{"formula": "asymmetric high-angle grain boundary in bcc Mo, Σ33 (-2 -13 5)/(-3 -3 2), 33.6°, with interstitial O impurity", "case": "stability rank 8 (of 90 sites, from the most stable down) by ML interatomic potential, 0.72 solute atoms per nm² of area", "xc": "DFT-r2SCAN", "remark": "not checked against measurements", "E_seg relative to the most stable site in bulk Mo (negative if bound) [eV]": -1.96}